| formula | case | method | remark | log10 of the Mo(110)/SiOCH uptake rate ratio at 250 °C | log10 of the Mo(110)/SiOCH uptake rate ratio at 400 °C | log10 of the Mo(110)/SiOCH uptake rate ratio at 550 °C |
|---|---|---|---|---|---|---|
| bare Mo(110) versus methylated amorphous SiO2 (a model of SiOCH), with 2.8 Si-CH3 and 1.4 OH per nm² | initial uptake of MoF6 with no inhibitor, precursor at 10 Pa | transition-state theory on optB88-vdW//r²SCAN+rVV10 (no better than guessing on published processes) | r2SCAN+rVV10 missed its lab check on sticking probabilities; first steps on ideal surfaces, not a film's selectivity; one patch of a glass that a learned potential made; the slab may have a lower form; this approach missed its lab check on selectivity; uptake on Mo(110) may be too high | 8.1 | 7.3 | 6.7 |